## tetragonal MnSnTe<sub>4</sub>Tl<sub>2</sub> [I-42m], +2% (001) biaxial strain
BLYP results
computed bandgap energy: 0.59 eV

## orthorhombic ordered GeSe<sub>0.25</sub>Te<sub>0.75</sub> [Pmc2<sub>1</sub>], +1.5% (001) biaxial strain
evGW0@r²SCAN results
computed bandgap energy: 0.58 eV

## orthorhombic CLu<sub>3</sub>P [Cmcm], constrained to the Sc<sub>3</sub>CP lattice
optB88-vdW results
computed bandgap energy: 0.00 eV

## hexagonal InSr [P6<sub>3</sub>/mmc]
HSE12s results
computed bandgap energy: 0.00 eV

## tetragonal Br<sub>2</sub>Li<sub>4</sub>O [I4/mmm]
HSE06 results
computed bandgap energy: 6.06 eV

## trigonal La<sub>2</sub>Ni<sub>3</sub> [P-3m1]
HSE06 results
computed bandgap energy: 0.00 eV

## TiVN2 [R-3m], +2.4% uniaxial strain along [11-20], other dimensions held
MS-PBEl results
computed bandgap energy: 0.00 eV

## C8H10N2 [P21/c], at 2 GPa
evGW@r²SCAN results
computed bandgap energy: 10.08 eV

## Ti2N2S [Cmc21], +2% uniaxial strain along [001]
GW (G0W0@r²SCAN) results
remark: doubtful: the step to a band edge, which was taken from another method's bands, may not hold here
computed bandgap energy: 2.66 eV

## rhombohedral Rh<sub>6</sub>W<sub>7</sub> [R-3m]
PBEsol+DMFT results
computed bandgap energy: 0.00 eV

## Mg6Te5Se [C2/m], +1.2% shear strain between [001] and [010]
r²SCAN-L results
computed bandgap energy: 0.90 eV

## cubic ordered Zn<sub>0.5</sub>Cd<sub>0.5</sub>Al<sub>2</sub>O<sub>4</sub> [F-43m], pressurized to 8 GPa
HSE06 results
computed bandgap energy: 5.29 eV

## tetragonal HgPbTe<sub>2</sub> [P-4m2]
HSE06 results
computed bandgap energy: 0.46 eV

## monoclinic AsCsCu [C2/m], -0.5% (100) biaxial strain
HSE06 results
computed bandgap energy: 0.00 eV

## monoclinic C<sub>3</sub>H<sub>9</sub>ClSi [P2<sub>1</sub>/m], pressurized to 4 GPa
HISS+SOC results
computed bandgap energy: 8.31 eV

## monoclinic NiPt<sub>2</sub>Si<sub>3</sub>Ti<sub>3</sub> [Cm]
DD-RSH-CAM results
computed bandgap energy: 1.11 eV